First-principles data

harmonic transition-state theory on rev-vdW-DF2 predicts that the reaction CH3C(O)O* → CH2C(O)O* + H* on Ni(111) (remark: this method missed its lab check on barriers) has a log10 of the forward rate constant in s⁻¹ (200 °C) of 0.8, a log10 of the forward rate constant in s⁻¹ (300 °C) of 2.8, a log10 of the forward rate constant in s⁻¹ (400 °C) of 4.2 and a log10 of the backward rate constant in s⁻¹ (300 °C, per site at unit coverages) of 8.0.
HISS gives a Si vacancy with added H near the interface of SiO2 on the polar faces of 4H-SiC (3.2 Å into the 4H-SiC from interface 1, the Si face, (0001), of 4H-SiC against SiO2) (remark: one site in one model; shallow levels aren't counted; the passivant doesn't stay bonded at the defect; the defect moves or rebonds away from this site; a broken-symmetry spin state) a stable charge with the Fermi level at the VBM of 4H-SiC of 3 e and a stable charge with the Fermi level at the CBM of 4H-SiC of -3 e.
r2SCAN+rVV10//rev-vdW-DF2 predicts that the reaction CH3N(CH3)CCH2* → CH3N(CH3)CCH* + H* on Al/Ni-terminated NiAl(110) (remark: the same calculation in rev-vdW-DF2 missed its lab check) has an activation barrier from the adsorbed reactant of 0.81 eV.
PBEsol on HSE06 geometries predicts that a Cu-for-Ti substitution in tetragonal SrTiO₃ (charge -2, spin 1/2, about C1 symmetry, nucleus: O with 2 Ti at 1.93 to 2.03 Å and 2 Sr at 2.67 to 2.69 Å, 5.86 Å from the atom with the most spin) (remark: some of the distortion may be the host's own) has an isotropic ¹⁷O hyperfine coupling a of -4.73 MHz, an axial ¹⁷O hyperfine coupling b (A∥ = a + 2b) of -1.38 MHz, a quadrupole coupling eQVzz/h of ¹⁷O of -0.80 MHz and a net spin on the atom (in its Voronoi cell) of 0.009 electrons.
LAK on r2SCAN geometries gives an O atom (bonded to 1 In, 1 Ga and 2 Zn; 2.99 Å from the defect) at an O vacancy holding two H (charge +2; as one H on metal and a hydroxyl; the missing O was bonded to 3 In and 1 Zn; nearest metals Zn at 1.7 Å, In at 2.2 Å, In at 2.3 Å, In at 2.5 Å and Zn at 3.0 Å) in am-InGaZnO₄ (remark: such values missed their lab check; a learned potential made the glass) a quadrupole coupling C_Q of ¹⁷O of 3.65 MHz.
DD-RSH-CAM predicts that an In-for-Y substitution in C-type Y₂O₃ (on the 8a site with 6 O neighbours at a mean 2.28 Å) (remark: this charge state isn't settled) has a distance from the In atom to its nearest neighbour, O (charge +2) of 2.08 Å, a displacement of the In atom from the lattice site (charge +2) of 0.35 Å, a distance from the In atom to its nearest neighbour, O (charge +1) of 2.14 Å, a displacement of the In atom from the lattice site (charge +1) of 0.15 Å, a distance from the In atom to its nearest neighbour, O (charge 0) of 2.22 Å and a displacement of the In atom from the lattice site (charge 0) of 0.00 Å.
detailed balance with unit sticking on rev-vdW-DF2 gives CH₃CH(CH₃)CH(CH₃)CH₃* on mixed Ru/Si-terminated RuSi(110) (CsCl structure) (remark: this method missed its lab check on binding energies) a log10 of the desorption rate constant in s⁻¹ (200 °C) of 10.3, a log10 of the desorption rate constant in s⁻¹ (300 °C) of 11.3 and a log10 of the desorption rate constant in s⁻¹ (400 °C) of 12.0.
r2SCAN+rVV10 predicts that the reaction MoCl5 → MoCl4* + Cl* on a-WO₃ surface (4.1 OH nm⁻²) representing the native oxide of tungsten (1.46 nm² cell) (remark: one patch of a glass that a learned potential made; the saddle may be that of another motion) has a Bader charge of the reacting W atom at the transition state of 3.01 e, a Bader charge of the reacting O atom at the transition state of -1.02 e, a Bader charge of the reacting Mo atom at the transition state of 2.22 e and a Bader charge of the reacting Cl atom at the transition state of -0.53 e.
r2SCAN-D4//ωB97X-D3(BJ) gives gaseous WCl5(OH) (name: pentachloro(hydroxo)tungsten) (remark: not checked against measurements) an adiabatic ionization energy of 9.80 eV, a vertical electron affinity of 3.30 eV, an adiabatic electron affinity of 3.59 eV and an anion vertical detachment energy of 3.71 eV.
PBE0-D3(BJ)//ωB97X-D3(BJ) predicts that the gas-phase dissociative electron attachment e⁻ + InMe2(NHtBu) → InMe2 + NHtBu⁻ (remark: not checked against measurements) has a thermochemical threshold energy at 0 K of 2.25 eV.
B3LYP-D4/C-PCM predicts that the aqueous oxidation of the Si-Si bond of Si(OH)2-Si on an edge of a ten-atom cage cut from silicon and capped with H, as on a (100) face (a cluster model of silicon) by H2O2 (3 further explicit waters, etchant at 1 mol/L, multistep oxidation) (remark: this method missed its lab check) has a Gibbs energy rise at 25 °C (between the two points that set ωB97M-V's barrier) of 81.4 kJ/mol.
rev-vdW-DF2 gives the band of the bend of SiH bonded to three Si (2 modes per cell) at the reacting site before the step O-H* + HfCl4 → O-HfCl3* + HCl on Si(100)-2×1 saturated with one OH and one H per dimer (OH groups aligned on one side of the row) (1.2 nm² cell) a harmonic wavenumber (intensity-weighted mean) of 588 cm-1.